Crystal  System  Theory  Remark  Minimum He ion energy to give the threshold recoil [eV]  Minimum Ne ion energy to give the threshold recoil [eV]  Minimum Ar ion energy to give the threshold recoil [eV]  Minimum Kr ion energy to give the threshold recoil [eV]  Minimum Xe ion energy to give the threshold recoil [eV]  Minimum electron energy to give the threshold recoil [keV]
aminated monoclinic HfO2(001), with 3.8 bridging NH2 and 3.8 bridging OH per nm², then modified (added HF: 0.9 per nm²)  recoil ejection of F from the surface, kick along the outward normal to the F atom, which has 2 F-Hf bonds to the surface and lies 1.60 Å below the highest atom, 1.06 nm² cell at 0 K  r2SCAN molecular dynamics  not checked against measurements; the fragment may still share charge with the slab where its flight was stopped; from the kinematics of one elastic head-on hit from behind, so not a sputtering threshold  17.0  9.81  11.2  16.3  22.2  78.8
initially bare α-Al2O3(0001), then modified (O replaced by 2 Cl: 2.9 per nm²)  recoil ejection of Cl from the surface, kick along the outward normal to the Cl atom, which has 2 Cl-Al bonds to the surface and lies 0.24 Å below the highest atom, 1.37 nm² cell at 0 K  r2SCAN molecular dynamics  not checked against measurements; the fragment may still share charge with the slab where its flight was stopped; from the kinematics of one elastic head-on hit from behind, so not a sputtering threshold  21.1  8.32  7.72  9.20  11.5  112